Simulation summary

1. H_i in a-In-Sn-Zn-O (In:Sn:Zn = 4:1:1), mean over samples: HISS (remark: a learned potential made the glass; not checked against measurements; some of its traps are shallow in r2SCAN, and may ionise in a larger cell) transition level below conduction band (+1/-1, between each charge's most stable site) -0.70 eV
2. interstitial O in amorphous In-Ga-Zn oxide (In:Ga:Zn = 1:2:1), at a site where it rests at charge 0 as a peroxide ion, with O bonded to In at 2.11 Å, Zn at 2.11 Å, and O bonded to Ga at 1.85 Å, In at 2.32 Å: HSE06 (remark: a learned potential made the glass; not checked against measurements, and a related check on crystals missed; a single hole may be bound too weakly; one site in one model) transition level below conduction band (0/-1) 1.21 eV, transition level above valence band (0/-1) 1.65 eV, transition level above valence band (-1/-2) 1.34 eV
3. hafnium oxide in No. 29, Er substituting for Hf: HSE06 (remark: the host's gap may be too narrow; not checked against measurements; 4f levels left out) transition level below conduction band (+1/-1) 5.34 eV
4. oxygen interstitial (O_i) in amorphous In-Zn oxide with In:Zn = 5:1, site hosting a peroxide (O–O) dimer at q = 0, O neighbours Zn at 2.02, 2.04 Å and In at 2.26 Å, partner O neighbours In at 2.14, 2.15 Å: DD-PBE0 (remark: a learned potential made the glass; not checked against measurements, and a related check on crystals missed; a single hole may be bound too weakly; one site in one model; includes a lasting rearrangement of the glass) transition level below conduction band (0/-1) 1.03 eV, transition level below conduction band (-1/-2) 0.57 eV, transition level above valence band (0/-1) 1.51 eV, transition level above valence band (-1/-2) 1.96 eV